Calculated properties

We ran HSE06-D3(BJ)//r2SCAN+rVV10 on the reaction O-AlMeCl* + OH → O-AlCl(CH2)* + H2O (hydrogen abstraction by a radical; following O-H* + AlMe2Cl → O-AlMeCl* + CH4; the grafted Al is bonded to one O and one OH of the surface) on α-cristobalite SiO2(101) with a single-silanol density of 4.9 nm⁻² (calculated in a cell of 1.63 square nanometers) and found that its calculated thin-slab band gap including surface states before the reaction is 6.39 eV, its vacuum-aligned highest occupied eigenvalue of the initial slab is -7.99 eV, its position of the initial slab's lowest empty electronic state relative to E_vac is -1.60 eV, its calculated energy gap of the reacted thin slab including surface states once any gaseous product has left is 3.88 eV, its energy of the slab's highest occupied state with respect to vacuum after reaction and desorption of any gaseous byproduct is -6.60 eV and its post-reaction slab LUMO (vs. vacuum, any volatile product removed) is -2.72 eV.
We ran DD-PBE0 on HSE06 geometries on a magnesium atom occupying a boron lattice site (Mg_B) in hexagonal boron nitride (at the measured lattice, charge +1, spin 1, about C3v symmetry, nucleus: Mg with 4 N at 1.99 to 2.11 Å, part of the defect, 1.99 Å from the atom with the most spin) and found that its magnesium-25 quadrupole coupling constant eQV_zz/h is -12.0 MHz and its spin density integrated over the atom's Voronoi cell is -0.003 electrons.
We ran rev-vdW-DF2 on an ordered monolayer of the thiol C18H38S (R-SH → RS* + ½ H2, R = octadecyl) on bare Cu(110) (4.46 molecules per nm², 2 per cell) (remark: this kind of calculation missed its lab check; without the metal adatoms that real thiolates bind; such tilts were far too large) and found that its tail tilt ⟨θ⟩ from the surface normal is 42 deg.
When an ordered monolayer of the phosphonic acid C10H6F17O3P (R-PO(OH)2 → RPO3H* + ½ H2, R = 1H,1H,2H,2H-perfluorodecyl) on bare Pd(111) (2.54 molecules per nm², 1 per cell) is calculated with rev-vdW-DF2 (remark: r2SCAN+rVV10's magnetism here may be an artefact; without spin, though the layer may be magnetic), the number of gauche dihedrals in the tail chains is 0 per cell, the number of adsorbate–surface bonds averaged over the molecules is 2 per molecule and the average adsorbate–substrate bond length d(O–Pd) is 2.13 Å.